Simulation summary

clean NiSi(010) slab (Miller indices referred to the Pnma cell with b shortest), N atom (bonded to 3 C, and to Si of the surface) of intact adsorbed NMe3, coverage 0.89 per nm² by RPBE ΔSCF on r2SCAN+rVV10 geometries (remark: not checked against measurements; the thin slab distorts; the surface is metastable, as it has a lower form) => core-level N 1s binding-energy shift (relative to N bonded to 3 C in gaseous NMe3, after adding the adsorbate-free surface's work function) 0.91 eV
clean β-Ga2O3(010) surface, N atom (bonded to 2 H and C, and to Ga of the surface; donating an H bond to O) of intact adsorbed aniline, coverage 0.73 per nm² by r2SCAN ΔSCF on r2SCAN+rVV10 geometries (remark: not checked against measurements; the surface is metastable, as it has a lower form) => core-level N 1s binding-energy shift (relative to N bonded to 2 H and C in gaseous aniline) 0.88 eV, initial-state part of the N 1s shift (relative to N bonded to 2 H and C in gaseous aniline) 2.42 eV, final-state (screening) part of the N 1s shift (relative to N bonded to 2 H and C in gaseous aniline) -1.54 eV